When the PtGe4 (101) surface (space group P4/nbm) (3.8 Å film) is calculated with PBEsol, the surface energy is 0.74 J/m2.
When the InAg3 (10-10) surface (space group P-3m1) (5.2 Å film) is calculated with PBEsol, the surface energy is 0.66 J/m2.
We ran r2SCAN+rVV10 on the Cd2MgC3N6 (010) surface (space group C2/m) (15.5 Å film) (remark: doubtful: it includes the strain energy of another functional's geometry) and found that its surface energy is 0.77 J/m2.
We ran LDA on the AgTi2 (001) surface (space group I4/mmm) (11.9 Å film) and found that its surface energy is 3.06 J/m2.
When the rutile-type SiO2 (110) surface (14.8 Å film) is calculated with LDA (remark: doubtful: it includes the strain energy of another functional's geometry), the surface energy is 1.63 J/m2. Experimentally, SiO2 (amorphous) has a mean surface energy of 0.26 J/m² (siloxane (Si-O-Si) surface).
When the CoIr (11-20) surface (space group R-3m) (4.0 Å film) is calculated with PBE (remark: not the ground state), the surface energy is 2.60 J/m2.
When the ordered Ta0.5Nb0.5Al3 (010) surface (space group C2/m) (3.9 Å film) is calculated with optB88-vdW (remark: doubtful: it includes the strain energy of another functional's geometry), the surface energy is 2.03 J/m2.
We ran PET-OMat-S (machine-learned potential) on the (110) surface of InPbTe2 (space group P4/mmm) (9.5 Å film) and found that its surface energy is 0.17 J/m2.
When the (010) surface of MgZnO2 (space group Pmc21) (16.8 Å film) is calculated with MACE-MPA-0+D3(BJ) (machine-learned potential), the surface energy is 1.56 J/m2.
We ran SCAN on the rock-salt PbS (110) surface (8.5 Å film) (remark: doubtful: it includes the strain energy of another functional's geometry) and found that its surface energy is 0.33 J/m2.
When the half-Heusler FeTaSb (110) surface (10.5 Å film) is calculated with r2SCAN (remark: doubtful), the surface energy is 2.24 J/m2.
When the Al3ScO6 (10-10) surface (space group P-3m1) (10.9 Å film) is calculated with rigid-ion Morse (force field), the surface energy is 1.94 J/m2.
We ran PBE on the wurtzite HgSe (11-20) surface (space group P63mc) (8.7 Å film) (remark: doubtful: it includes the strain energy of another functional's geometry) and found that its surface energy is 0.09 J/m2.
We ran PBE on the (110) surface of chalcopyrite CuInS2 (space group I-42d) (3.9 Å film) and found that its surface energy is 0.32 J/m2.
We ran PET-OMat-S (machine-learned potential) on the (010) surface of WMoSi4 (space group Pmmn) (7.9 Å film) and found that its surface energy is 2.19 J/m2.
When the wurtzite ZnTe (10-10) surface (3.7 Å film) is calculated with MACE-MPA-0 (machine-learned potential), the surface energy is 0.15 J/m2. Experimentally, ZnTe (F-43m) has a surface energy of 0.56 J/m² ((110) face, fracture energy, fracture experiments).
When the (001) surface of rock-salt ZrN (space group Fm-3m) (11.4 Å film) is calculated with MACE-MPA-0 (machine-learned potential), the surface energy is 1.40 J/m2.
We ran PET-OMAD-S (machine-learned potential) on the AlNaSSe (11-20) surface (space group R3m) (12.6 Å film) and found that its surface energy is 0.49 J/m2.
When the SnNb2S (010) surface (space group Imm2) (7.1 Å film) is calculated with PBEsol, the surface energy is 1.83 J/m2.
We ran PBE on the NiCoGeSi (010) surface (space group Pmn21) (15.8 Å film) (remark: doubtful: it includes the strain energy of another functional's geometry) and found that its surface energy is 2.04 J/m2.
When the Zn2MgO3 (001) surface (space group Immm) (18.0 Å film) is calculated with MACE-MPA-0 (machine-learned potential), the surface energy is 1.39 J/m2.
We ran PBE on the Al6Co2CuIr3 (10-10) surface (space group P-3m1) (3.6 Å film) and found that its surface energy is 2.13 J/m2.
When the α-PbO2-type SnO2 (001) surface (space group Pbcn) (13.1 Å film) is calculated with LDA (remark: doubtful: it includes the strain energy of another functional's geometry), the surface energy is 1.84 J/m2.
When the NiPtCo2Fe2 (010) surface (space group Amm2) (5.5 Å film) is calculated with PET-OMat-S (machine-learned potential), the surface energy is 2.33 J/m2.
When the (10-11) surface of corundum-type In2O3 (space group R-3c) (9.2 Å film) is calculated with PBE, the surface energy is 1.32 J/m2.
When the RuO2 (001) surface (space group P42/mnm) (6.2 Å film) is calculated with LDA (remark: doubtful: it includes the strain energy of another functional's geometry), the surface energy is 2.23 J/m2.
We ran PBEsol on the (11-20) surface of InGaNAs (space group P3m1) (7.2 Å film) and found that its surface energy is -0.08 J/m2.
We ran LDA on the NiCoSi2 (110) surface (space group Pmm2) (6.6 Å film) (remark: doubtful: it includes the strain energy of another functional's geometry) and found that its surface energy is 1.67 J/m2.
We ran PBE on the AlB2-type CrB2 (11-20) surface (7.4 Å film) (remark: doubtful: it includes the strain energy of another functional's geometry) and found that its surface energy is 2.44 J/m2.
We ran PBE on the Al4Ni3 (110) surface (space group C2/m) (7.2 Å film) (remark: doubtful: it includes the strain energy of another functional's geometry) and found that its surface energy is 1.49 J/m2.
We ran rigid-ion Morse (force field) on the ordered Sn0.5Ge0.5O2 (010) surface (space group Pmn21) (9.3 Å film) and found that its surface energy is 2.32 J/m2.
When the wurtzite BP (10-10) surface (space group P63mc) (16.6 Å film) is calculated with LDA (remark: doubtful: it includes the strain energy of another functional's geometry), the surface energy is 1.75 J/m2.